CsCl-type RuSi [Pm-3m], Pt substituting for Si, 1 in 16 by HSE06 (remark: doubtful) -> substitution energy 2.67 eV
In2 Ni1 Te4 [#82], Cu_Ni, 1 out of 5 by r²SCAN+rVV10 (remark: doubtful: it includes the strain energy of another functional's geometry) -> substitution energy -0.39 eV